First-principles data

Compound & Space group & Functional & Result \\
\hline
Ba2BeZrS5 & Cmc21 & r²SCAN+rVV10 & mean atoms-in-molecules (AIM) charge on Ba 1.48 e; mean atoms-in-molecules (AIM) charge on Be 1.67 e; mean atoms-in-molecules (AIM) charge on Zr 2.22 e; mean atoms-in-molecules (AIM) charge on S -1.37 e \\
NaTl$_{2}$ScCl$_{6}$ & P2$_{1}$/c, No. 14 & r²SCAN+rVV10 & mean atoms-in-molecules (AIM) charge on Na 0.88 e; mean atoms-in-molecules (AIM) charge on Tl 0.78 e; mean atoms-in-molecules (AIM) charge on Sc 2.02 e; mean atoms-in-molecules (AIM) charge on Cl -0.74 e \\
Ba2Cd2O2TeS & P3m1 & r²SCAN+rVV10 & mean atoms-in-molecules (AIM) charge on Ba 1.51 e; mean atoms-in-molecules (AIM) charge on Cd 0.82 e; mean atoms-in-molecules (AIM) charge on O -1.36 e; mean atoms-in-molecules (AIM) charge on Te -0.85 e; mean atoms-in-molecules (AIM) charge on S -1.11 e \\
Ca$_{2}$Ag$_{5}$Zn$_{2}$ & P4/mmm, No. 123 & DFT-r2SCAN & mean atoms-in-molecules (AIM) charge on Ca 1.41 e; mean atoms-in-molecules (AIM) charge on Ag -0.50 e; mean atoms-in-molecules (AIM) charge on Zn -0.16 e \\
Mg4Pt5Zn & P4/mmm & DFT-r2SCAN & mean atoms-in-molecules (AIM) charge on Mg 1.62 e; mean atoms-in-molecules (AIM) charge on Pt -1.43 e; mean atoms-in-molecules (AIM) charge on Zn 0.67 e \\
GaAl$_{2}$ & Fddd, No. 70 & DFT-r2SCAN & mean atoms-in-molecules (AIM) charge on Ga -0.82 e; mean atoms-in-molecules (AIM) charge on Al 0.41 e \\
Y$_{2}$ZnIn$_{3}$ & Fmmm, No. 69 & DFT-r2SCAN & mean atoms-in-molecules (AIM) charge on Y 1.47 e; mean atoms-in-molecules (AIM) charge on Zn -0.51 e; mean atoms-in-molecules (AIM) charge on In -0.81 e \\
NbCuGa & Amm2, No. 38 & DFT-r2SCAN & mean atoms-in-molecules (AIM) charge on Nb 0.75 e; mean atoms-in-molecules (AIM) charge on Cu -0.46 e; mean atoms-in-molecules (AIM) charge on Ga -0.30 e \\
Sr$_{5}$Cr$_{3}$O$_{12}$F & P2$_{1}$, No. 4 & r²SCAN+U & mean atoms-in-molecules (AIM) charge on Sr 1.67 e; mean atoms-in-molecules (AIM) charge on Cr 2.07 e; mean atoms-in-molecules (AIM) charge on O -1.14 e; mean atoms-in-molecules (AIM) charge on F -0.87 e \\
Li2AgSn & Fm-3m & DFT-r2SCAN & mean atoms-in-molecules (AIM) charge on Li 0.85 e; mean atoms-in-molecules (AIM) charge on Ag -0.71 e; mean atoms-in-molecules (AIM) charge on Sn -0.98 e \\
Ni$_{3}$Cu & Pmm2, No. 25 & DFT-r2SCAN & mean atoms-in-molecules (AIM) charge on Ni -0.01 e; mean atoms-in-molecules (AIM) charge on Cu 0.04 e \\
BaCu2RhF8 & C2/m & r²SCAN+U & mean atoms-in-molecules (AIM) charge on Ba 1.76 e; mean atoms-in-molecules (AIM) charge on Cu 1.10 e; mean atoms-in-molecules (AIM) charge on Rh 1.64 e; mean atoms-in-molecules (AIM) charge on F -0.70 e \\
ZnCr2F12 & P-1 & r²SCAN+U+rVV10 & mean atoms-in-molecules (AIM) charge on Zn 1.58 e; mean atoms-in-molecules (AIM) charge on Cr 2.49 e; mean atoms-in-molecules (AIM) charge on F -0.55 e \\
LaBiTe & Pnma, No. 62 & r²SCAN+rVV10 & mean atoms-in-molecules (AIM) charge on La 1.61 e; mean atoms-in-molecules (AIM) charge on Bi -0.48 e; mean atoms-in-molecules (AIM) charge on Te -1.13 e \\
InTe5 & Cm & r²SCAN+rVV10 & mean atoms-in-molecules (AIM) charge on In 0.76 e; mean atoms-in-molecules (AIM) charge on Te -0.15 e \\
Sc$_{3}$IrCu$_{2}$Al$_{3}$ & P$\bar{6}$2m, No. 189 & DFT-r2SCAN & mean atoms-in-molecules (AIM) charge on Sc 1.55 e; mean atoms-in-molecules (AIM) charge on Ir -4.28 e; mean atoms-in-molecules (AIM) charge on Cu -2.10 e; mean atoms-in-molecules (AIM) charge on Al 1.28 e \\